Computed values

r²SCAN+rVV10 run on K3La2NdTe6 (C2/m) finished: density of states effective mass for electrons = 1.4 m_0, effective density of states in the conduction band at 300 K = 4.1e+19 cm⁻³, energy separation between the two lowest conduction bands = 0.23 eV, hole effective mass m_p* = 0.72 m_0, density of states effective mass of holes = 1.3 m_0, effective valence band density of states (300 K) = 3.6e+19 cm⁻³